1. Hg₅Zn₃Se₄Te₄ (space group Cm, No. 8), P1 order with 50% unlike pairs: DFT-r2SCAN energy per atom referenced to the Cm-ordered phase with 58% unlike pairs 3.037 meV per atom
2. PtLi₃NaO₄ (space group P1, No. 1): DFT-r2SCAN energy per atom referenced to the Cm-ordered phase with 58% unlike pairs 77.79 meV per atom